Computed values

We ran DFT (r2SCAN) on monoclinic TlSrO₂Cl (space group P2₁/m) and found that its electrons per atom (filled shells, Tl 6s) is 0.9, its band centre from the valence band top (filled shells, Tl 6s) is -4.75 eV, its electrons per atom (filled shells, Tl 6p) is 0.7, its band centre from the valence band top (filled shells, Tl 6p) is -2.27 eV, its electrons per atom (filled shells, Cl 3p) is 5.7 and its band centre from the valence band top (filled shells, Cl 3p) is -1.90 eV.
We ran DFT (r2SCAN) on rhombohedral Ti₈C₃ON₃ (space group R-3m) and found that its electrons per atom (filled shells, Ti 3d) is 2.6, its band centre from the Fermi level (filled shells, Ti 3d) is -3.43 eV, its electrons per atom (filled shells, C 2p) is 3.4, its band centre from the Fermi level (filled shells, C 2p) is -3.88 eV, its electrons per atom (filled shells, O 2p) is 4.9 and its band centre from the Fermi level (filled shells, O 2p) is -8.06 eV.
We ran r²SCAN+rVV10 on triclinic CH₆Cl₃PZn (space group P1) and found that its electrons per atom (filled shells, Zn 3d) is 10, its band centre from the valence band top (filled shells, Zn 3d) is -5.00 eV, its electrons per atom (filled shells, C 2p) is 3.6, its band centre from the valence band top (filled shells, C 2p) is -4.40 eV, its electrons per atom (filled shells, P 3p) is 2.9 and its electrons per atom (filled shells, H 1s) is 0.7.
When hexagonal HoMn₂ (space group P6₃/mmc) is calculated with DFT (r2SCAN), the electrons per atom (filled shells, Ho 5d) is 2.4, the band centre from the Fermi level (filled shells, Ho 5d) is -1.69 eV, the electrons per atom (filled shells, Mn 3d) is 5.5 and the band centre from the Fermi level (filled shells, Mn 3d) is -3.24 eV.
We ran r²SCAN+rVV10 on orthorhombic Cs₃CuTeS₉ (space group Cmce) and found that its electrons per atom (filled shells, Te 5p) is 3.3, its electrons per atom (filled shells, S 3p) is 4.5 and its band centre from the valence band top (filled shells, S 3p) is -3.40 eV.
We ran DFT (r2SCAN) on monoclinic Zn₂Ga₃Al₄ (space group C2/m) and found that its electrons per atom (filled shells, Al 3p) is 2.1 and its band centre from the Fermi level (filled shells, Al 3p) is -4.75 eV.
We ran r²SCAN+rVV10 on Ba4As2ICl (space group P2/m) and found that its electrons per atom (filled shells, Ba 5p) is 6.0, its band centre from the valence band top (filled shells, Ba 5p) is -12.98 eV, its electrons per atom (filled shells, As 4s) is 1.8, its band centre from the valence band top (filled shells, As 4s) is -8.36 eV, its electrons per atom (filled shells, As 4p) is 5.0 and its band centre from the valence band top (filled shells, As 4p) is -0.42 eV.
When perovskite YGaO₃ (space group Pnma) is calculated with DFT (r2SCAN), the electrons per atom (filled shells, O 2p) is 5.0 and the band centre from the valence band top (filled shells, O 2p) is -1.69 eV.
We ran r²SCAN+rVV10 on Rb2HgPtBr6 (space group Fm-3m) and found that its electrons per atom (filled shells, Rb 4p) is 6.0, its band centre from the Fermi level (filled shells, Rb 4p) is -11.29 eV, its electrons per atom (filled shells, Hg 5d) is 9.9, its band centre from the Fermi level (filled shells, Hg 5d) is -6.90 eV, its electrons per atom (filled shells, Pt 5d) is 8.5 and its band centre from the Fermi level (filled shells, Pt 5d) is -3.86 eV.
We ran DFT (r2SCAN) on SrPd2GaAl (space group P4/nmm) and found that its electrons per atom (filled shells, Pd 4d) is 9.4, its band centre from the Fermi level (filled shells, Pd 4d) is -3.52 eV, its electrons per atom (filled shells, Ga 4s) is 1.4, its band centre from the Fermi level (filled shells, Ga 4s) is -6.56 eV, its electrons per atom (filled shells, Ga 4p) is 2.3 and its band centre from the Fermi level (filled shells, Ga 4p) is -2.68 eV.
We ran DFT (r2SCAN) on monoclinic Zr₂ZnSb (space group P2₁/m) and found that its electrons per atom (filled shells, Sb 5p) is 3.8 and its band centre from the Fermi level (filled shells, Sb 5p) is -3.77 eV.
We ran DFT (r2SCAN) on rhombohedral Cs₄PbF₆ (space group R-3c) and found that its electrons per atom (filled shells, Cs 5p) is 5.9, its band centre from the valence band top (filled shells, Cs 5p) is -6.63 eV, its electrons per atom (filled shells, Pb 6s) is 1.8, its band centre from the valence band top (filled shells, Pb 6s) is -4.78 eV, its electrons per atom (filled shells, Pb 6p) is 0.8 and its band centre from the valence band top (filled shells, Pb 6p) is -3.23 eV.